Computed values

compound & case & method & remark & result \\
\hline
aqueous cleavage of the Sn-O bond of Sn(OH)3-OSn(OH)2CH3 (a cluster model of a tin-oxo resist) by water & hydrolytic cleavage in neat water with 3 additional explicit waters & LC-ωPBE-D3(BJ)/SMD//B3LYP-D4 & this method missed its lab check; the metal has fewer neighbors than in many solids, so may react far more easily than its film; the metal may hold too few waters; ωB97M-V's barriers on metals are below measured ones; forms with a further bridge, which can be much lower, were left out & largest free energy barrier at 25 °C measured from the reactants or any preceding minimum 39.7 kJ/mol; log10 of the Eyring rate constant per bond (s⁻¹) in pure water at 25 °C 5.8 \\
F⁻-induced Ge–O bond scission in the GeO₂ model cluster GeF₃-OGe(OH)₃ in water & 1 M etchant, 3 more waters treated explicitly, associative channel, distinct from the lowest-lying path found & r2SCAN-D4/SMD//B3LYP-D4 & this method missed its lab check; rough, as a constrained structure stands in for a saddle & largest free energy barrier at 25 °C measured from the reactants or any preceding minimum 36.8 kJ/mol \\
HF-induced splitting of SiH₃-GeH₃ (SiGe model cluster) at its Si–Ge bond under aqueous conditions & 3 additional explicit H₂O, etchant at 1 mol L⁻¹, associative reaction path & ωB97M-V/C-PCM//B3LYP-D4 & this method missed its lab check; ωB97M-V's barriers for Ge and SiGe are far above those from measured etch rates & largest free energy barrier at 25 °C measured from the reactants or any preceding minimum 94.0 kJ/mol; log10 of the pseudo-first-order Eyring rate constant per bond in s⁻¹ at 25 °C and 1 mol/L etchant -3.7 \\
F⁻-induced Ge–Si bond scission in the SiGe model cluster GeH(OH)₂-SiH₃ in water & 3 additional explicit H₂O, etchant at 1 mol L⁻¹, alternative pathway (direct, no adduct) rather than the lowest found & DLPNO-CCSD(T)/CBS//B3LYP-D4 plus ωB97M-V/SMD solvation & this method missed its lab check; ωB97M-V's barriers for Ge and SiGe are far above those from measured etch rates & largest free energy barrier at 25 °C measured from the reactants or any preceding minimum 142.6 kJ/mol \\